Simulation summary

DD-PBE0 on HSE06 geometries predicts that Mg_Hf-Sc_Hf in monoclinic hafnium(IV) oxide [P21/c] (charge 0, spin 1/2, about C1 symmetry, nucleus: Hf with 7 O at 2.05 to 2.31 Å, 3.12 Å from the atom with the most spin) has an atomic spin population (Voronoi partitioning) of -0.005 electrons.
PBEsol on HSE06 geometries predicts that Rh_Si in beta-carborundum (3C polytype, charge 0, spin 1/2, about C3v symmetry, nucleus: Rh with 4 C at 1.99 to 2.03 Å, part of the defect and with the most spin) has an atomic spin population (Voronoi partitioning) of 0.131 electrons.